tetragonal CsNaO (P4/nmm)
functional: HSE06+D3
net magnetic moment μ: 0.0 μ_B/atom

trigonal PtW<sub>6</sub>Mo<sub>12</sub>Se<sub>36</sub> (P3m1)
functional: r2SCAN+rVV10
net magnetic moment μ: 0.0 μ_B/atom

trigonal bismuth(III) iodide (P-31m)
functional: HSE06+D3
net magnetic moment μ: 0.0 μ_B/atom

hexagonal LiBaSb (P-62m)
functional: r2SCAN
net magnetic moment μ: 0.0 μ_B/atom

cubic ordered CuI<sub>0.75</sub>Cl<sub>0.25</sub> (P-43m)
functional: r2SCAN+rVV10
net magnetic moment μ: 0.0 μ_B/atom

rhombohedral dipotassium magnesium dicarbonate (R-3m)
functional: HSE06+D3
net magnetic moment μ: 0.0 μ_B/atom

tetragonal Ir<sub>5</sub>Ga<sub>4</sub>Sn (P4/mmm)
functional: r2SCAN
net magnetic moment μ: 0.0 μ_B/atom

tetragonal BaAgAs (P4/nmm)
functional: r2SCAN
net magnetic moment μ: 0.0 μ_B/atom

cubic potassium azide (Pa-3)
functional: r2SCAN+rVV10
net magnetic moment μ: 0.0 μ_B/atom

orthorhombic KCl·H<sub>2</sub>O (Pmma)
functional: r2SCAN+rVV10
net magnetic moment μ: 0.0 μ_B/atom

orthorhombic CaTm<sub>2</sub>S<sub>4</sub> (Imma)
functional: r2SCAN
remark: 4f moments left out
net magnetic moment μ: 0.0 μ_B/atom

SmCdSn (I4/mmm)
functional: r2SCAN
remark: 4f moments left out
net magnetic moment μ: 0.0 μ_B/atom

Hf2Pb2S (P-3m1)
functional: r2SCAN
net magnetic moment μ: 0.0 μ_B/atom

alpha-BaZn2As2 (Pnma)
functional: r2SCAN
net magnetic moment μ: 0.0 μ_B/atom

Sc2Zr3Pt3 (P63/mcm)
functional: r2SCAN
net magnetic moment μ: 0.0 μ_B/atom

monoclinic ordered PdIn<sub>0.5</sub>Al<sub>0.5</sub> (P2<sub>1</sub>)
functional: LDA
net magnetic moment μ: 0.0 μ_B/atom

tetragonal LaPt<sub>2</sub>P<sub>2</sub> (P4/nmm)
functional: r2SCAN
net magnetic moment μ: 0.0 μ_B/atom

monoclinic ZrTeO<sub>4</sub> (P2<sub>1</sub>/c)
functional: r2SCAN+rVV10
net magnetic moment μ: 0.0 μ_B/atom

monoclinic PbSnI<sub>4</sub> (C2/m)
functional: r2SCAN+rVV10
net magnetic moment μ: 0.0 μ_B/atom

cubic ordered Mg<sub>0.25</sub>Cd<sub>0.75</sub>S (P-43m)
functional: BEEF-vdW
net magnetic moment μ: 0.0 μ_B/atom

monoclinic Au<sub>2</sub>Re<sub>3</sub>Se<sub>6</sub> (C2/c)
functional: r2SCAN
net magnetic moment μ: 0.0 μ_B/atom

orthorhombic CaBiO<sub>2</sub>Cl (Cmcm)
functional: r2SCAN+rVV10
net magnetic moment μ: 0.0 μ_B/atom

orthorhombic Cs<sub>3</sub>OCl (Pnma)
functional: r2SCAN+rVV10
net magnetic moment μ: 0.0 μ_B/atom

tetragonal TmMg<sub>2</sub> (P4/nmm)
functional: r2SCAN
remark: 4f moments left out; the magnetic order is undecided
net magnetic moment μ: 0.1 μ_B/atom

orthorhombic Na<sub>2</sub>Pd<sub>2</sub>Ag (Immm)
functional: r2SCAN
net magnetic moment μ: 0.0 μ_B/atom

Pd6Si2P (P-6)
functional: BEEF-vdW
net magnetic moment μ: 0.0 μ_B/atom

hexagonal BiHg<sub>2</sub>Hf<sub>4</sub>N<sub>3</sub> (P-6m2)
functional: r2SCAN
net magnetic moment μ: 0.0 μ_B/atom

monoclinic SbTe<sub>3</sub> (C2)
functional: r2SCAN+rVV10
net magnetic moment μ: 0.0 μ_B/atom

cubic CsSrH<sub>3</sub> (Pm-3m)
functional: r2SCAN+rVV10
net magnetic moment μ: 0.0 μ_B/atom

orthorhombic Zn<sub>2</sub>CO<sub>4</sub> (Pnma)
functional: r2SCAN
net magnetic moment μ: 0.0 μ_B/atom

cubic cesium hexabromoselenate(IV) (Fm-3m)
functional: r2SCAN+rVV10
net magnetic moment μ: 0.0 μ_B/atom

Ho2NiAu2Sb2 (P-4m2)
functional: PBEsol
remark: 4f moments left out
net magnetic moment μ: 0.0 μ_B/atom